Computed values

AlNi₅Pt₆ in C2/m by r2SCAN meta-GGA → density of states within about 0.4 eV of the Fermi level 0.894 states/eV per atom, spin polarisation near the Fermi level -55.02 %, largest spin moment on one atom 0.904 μB
(010) Hg₂CdTe₃ surface in Cc, t_film = 13.8 Å by N12 → electron affinity 4.18 eV
(100) NiCo₃ surface in Pmmn, t_film = 4.0 Å by MACE-MPA-0 (machine-learned potential) → surface energy 2.12 J/m2
Ga₂CoTaZr₅ in Ama2, long dopant–dopant distance by DFT (PBEsol) → density of states within about 0.4 eV of the Fermi level 0.996 states/eV per atom, interaction energy of the pair (negative for attraction) 0.018 eV
Zn7S5Se2 in Imm2, neutral S vacancy (site 1 of 3), 28-atom cell, from the pure elements by r2SCAN meta-GGA → formation energy 4.05 eV
Sn₄Pb₂Se₅Te in P3m1, In_Sn (site 2 of 4), 1 in every 12 substituted by r2SCAN meta-GGA → lattice constant a 4.330 Å, lattice constant c 21.23 Å, mean distance from the doped site to its 6 nearest neighbours 3.018 Å, change in volume per atom -1.784 %
Cu₆Pt₅Ni₃Co₂ in P1 by DFT (PBEsol) → density of states within about 0.4 eV of the Fermi level 1.015 states/eV per atom, spin polarisation near the Fermi level -39.20 %, largest spin moment on one atom 1.750 μB, energy of mixing from CoNi4Cu3 and CoPt4Cu3 in the Cm structure -20.15 meV/atom
ordered As₂Te₁.₅S₁.₅ in Cm by HSE06+D3 → volume 25.4 Å³/atom
Zn₆Au₂Ca₃Sr in Pm by DFT (PBEsol) (remark: doubtful: the cells may differ in a second way, such as a distortion that only some of them made, so their differences needn't come from the stated change) → energy of mixing from Ca2AuZn3 and Sr2AuZn3 in the Cm structure 3.676 meV/atom
Ga₃NiIr₂Ti₃ in P-62m by MVS → density of states within about 0.4 eV of the Fermi level 0.346 states/eV per atom
Ca2LaTaO6 in R-3, neutral La-on-Ca antisite, 30-atom cell by HSE06 hybrid DFT → calculated widest gap near the Fermi level 4.118 eV, calculated gap between filled and empty levels 1.189 eV, net spin moment of the cell 1 μB, largest spin moment on one atom 0.412 μB
(10-10) HfMgAs₂ surface in R-3m, t_film = 4.4 Å by DFT (PBEsol) → mean distance to the nearest neighbour 2.574 Å, distance between the film's outermost nuclei 4.475 Å, shortest distance between two atoms 2.540 Å
CsCuS in Cmcm, (100) surface, 5.3 Å film by r2SCAN meta-GGA → surface energy 0.22 J/m2
AlW₂, (11-20) surface slab, around 13 Å thick, {110} surface in the parent cubic setting by HSE06 hybrid DFT → calculated band gap 0.00 eV
Rh3Zn2Sb in P-3m1, (11-20) surface, 8.7 Å film by r2SCAN meta-GGA → work function 4.83 eV
Ti₃Si₂ in P4/mbm by HISS → density of states within about 0.4 eV of the Fermi level 0.510 states/eV per atom
(11-20) PbFrCO₃F surface in P-6m2, t_film = 10.8 Å by r2SCAN meta-GGA → electron affinity 1.66 eV
SnV₅ in Cmmm by PET-MAD-S 1.6 (machine-learned potential) → bulk modulus 172 GPa
NiRhSi₂ in P4mm, Cu_Ni, 1 in every 8 substituted by SOGGA → density of states within about 0.4 eV of the Fermi level 0.347 states/eV per atom
Al₈La₃Sr in Cm, La_Al× (site 1 of 4), 36-atom supercell by MS0 → density of states within about 0.4 eV of the Fermi level 0.523 states/eV per atom
Ni2Si, (100) film, about 8 Å thick by HISS → work function 4.90 eV
Ti2GaN in P63/mmc, In substituting for Ti, 1 in 16 by DFT (PBEsol) → density of states within about 0.4 eV of the Fermi level 0.442 states/eV per atom
SiGe₄C₃ in I-42m by HSE06 hybrid DFT (remark: doubtful: it includes the strain energy of another functional's geometry) → energy of mixing from Si5C3 and Ge5C3 in the I-42m structure 65.79 meV/atom
TiZr₃Lu₄O₁₄ in R-3m by optB88-vdW (remark: doubtful) → hole mass (harmonic mean over directions) 0.712 m_e
InCuLu in P31m by DFT-LDA → density of states within about 0.4 eV of the Fermi level 0.426 states/eV per atom
Zn₅Au₆Mg in C2/m by SCAN+rVV10 → density of states within about 0.4 eV of the Fermi level 0.231 states/eV per atom
Zr6GaAl in P-6m2, neutral Zr vacancy (site 1 of 2), 24-atom cell by rev-vdW-DF2 → density of states within about 0.4 eV of the Fermi level 0.967 states/eV per atom
GaCo₃Fe₂ in P-3m1 by DFT (PBEsol) → net magnetic moment 1.60 μB/atom
Hf2GaN in R-3m, (11-20) surface, 7.9 Å film by HSE06 hybrid DFT → density of states within about 0.2 eV of the Fermi level 0.408 states/eV per atom
NiNbB₂ in Pnma by r²SCAN+rVV10 → formation energy -0.69 eV/atom
Cd₅S₂SeTe₂ in Cm by DFT (PBEsol) (remark: doubtful) → hole mass (harmonic mean over directions) 0.148 m_e
(110) Ir₃Ru surface in P4/mmm, t_film = 3.8 Å by r2SCAN meta-GGA → density of states within about 0.2 eV of the Fermi level 1.699 states/eV per atom